DFT results

Formula & System & Functional & Result \\
\hline
gaseous ReF2 & - & PBE0-D3(BJ) & magnitude of the dipole moment 0.00 D; HOMO level -7.11 eV; theoretical ΔE$_{HOMO}$-LUMO 3.63 eV; zero-point vibrational energy (ZPVE) 9.0 kJ/mol; entropy at 298 K and standard pressure 284 J/(mol K); harmonic wavenumber of the strongest infrared band 624 cm⁻¹ \\
gaseous IrCl(CO)2 & - & PBE0-D3(BJ) & magnitude of the dipole moment 0.87 D; HOMO level -7.91 eV; theoretical ΔE$_{HOMO}$-LUMO 4.70 eV; zero-point vibrational energy (ZPVE) 49.3 kJ/mol; entropy at 298 K and standard pressure 354 J/(mol K); harmonic wavenumber of the strongest infrared band 2108 cm⁻¹ \\
gaseous MoCp2Cl2 & - & ωB97X-D3(BJ) & permanent electric dipole moment (μ) 7.45 D \\
gaseous ZrF4(C2H4) & - & PBE0-D3(BJ) & magnitude of the dipole moment 2.80 D; HOMO level -9.18 eV; theoretical ΔE$_{HOMO}$-LUMO 7.68 eV; zero-point vibrational energy (ZPVE) 160.8 kJ/mol; entropy at 298 K and standard pressure 424 J/(mol K); harmonic wavenumber of the strongest infrared band 661 cm⁻¹ \\
gaseous W(dmamp)2(NtBu)2 & from the crystal with space group P-1, 2 formula units per primitive cell & rev-vdW-DF2 & net dipole moment 2.23 D; lowest normal-mode frequency (harmonic) 17 cm⁻¹; average W–N bond length 2.001 angstrom; average W–O bond length 1.957 angstrom \\
isolated system of one neutral copper atom and one neutral niobium atom & lowest state found, positive when the dipole vector (− to +) points toward Nb & scalar-relativistic r2SCAN & permanent dipole moment (PDM) at R = 0.3 Å 0.38 D; permanent dipole moment (PDM) at R = 0.35 Å 2.57 D; permanent dipole moment (PDM) at R = 0.4 Å 4.07 D; permanent dipole moment (PDM) at R = 0.45 Å 3.99 D; permanent dipole moment (PDM) at R = 0.5 Å 3.27 D; permanent dipole moment (PDM) at R = 0.6 Å 4.11 D \\
gaseous Ge(OEt)2 & - & PBE0-D3(BJ) & magnitude of the dipole moment 1.47 D; HOMO level -7.41 eV; theoretical ΔE$_{HOMO}$-LUMO 5.90 eV; zero-point vibrational energy (ZPVE) 369.3 kJ/mol; entropy at 298 K and standard pressure 414 J/(mol K); harmonic wavenumber of the strongest infrared band 1095 cm⁻¹ \\
gaseous Ti(MeCp)F3 & name: trifluoro(methylcyclopentadienyl)titanium & ωB97M-V without VV10//ωB97X-D3(BJ) & magnitude of the dipole moment 4.01 D \\